Calculated properties

At the r²SCAN+rVV10 level, a single Rh atom adsorbed on Hf(0001) (remark: this method missed its lab check on metal adatoms; the slab's magnetism may be an artefact) shows an adatom binding energy relative to the free atom (negative = bound) of -6.766 eV. According to RPBE, a lone Cu adatom on the Pb-alloyed Al(111) surface, with Pb in 25% of top-layer sites (remark: the same calculation in r2SCAN+rVV10 missed its lab check on metal adatoms; the adatom is metastable, as it's lower once it enters or rearranges the surface; the added element's arrangement is assumed) has an adatom binding energy relative to the free atom (negative = bound) of -2.575 eV. According to RPBE, a Hf monomer on bare ZrN(100) (remark: the same calculation in r2SCAN+rVV10 missed its lab check on metal adatoms; the program warned about an electronic state) has an adatom binding energy relative to the free atom (negative = bound) of -3.354 eV. At the r²SCAN+rVV10 level, a single O adatom on monolayer MoSe2 (remark: not checked against measurements) shows an adatom binding energy relative to the free atom (negative = bound) of -2.737 eV. According to RPBE, an isolated Ir adatom on strained Ag(111) (in-plane εxx = εyy = −1.5%) (remark: the same calculation in r2SCAN+rVV10 missed its lab check on metal adatoms; functionals disagree on its spin) has an adatom binding energy relative to the free atom (negative = bound) of -2.590 eV. According to PBEsol, a single W atom adsorbed on Ir(110) (remark: the same calculation in r2SCAN+rVV10 missed its lab check on metal adatoms) has an adatom binding energy relative to the free atom (negative = bound) of -8.648 eV. At the r²SCAN+rVV10 level, a single Ge atom adsorbed on monolayer WSe2 (remark: not checked against measurements) shows an adatom binding energy relative to the free atom (negative = bound) of -1.102 eV. At the r²SCAN+rVV10 level, a single S adatom on Zr(0001) (remark: not checked against measurements; the slab's magnetism may be an artefact) shows an adatom binding energy relative to the free atom (negative = bound) of -6.930 eV.